Crystal & System & Theory & Remark & Acceptor level (0/−) above E$_v$ [eV] & Acceptor level (0/−) below E$_c$ [eV] \\
\hline
monoclinic HfO$_2$ & hafnium-site phosphorus, net spin 1 μB at charge 0 and 0 μB at charge -1 & HISS & one charge is never the lowest (negative U); this method missed its lab check & 3.30 & 3.28 \\